Calculated properties

Sb₂WO₆ (Aea2, No. 41), under biaxial strain of -3% in the (001) plane
functional: LDA
longest distance from W to its first shell of neighbours: 2.034 Å
strain normal to the (001) plane: 2.056 %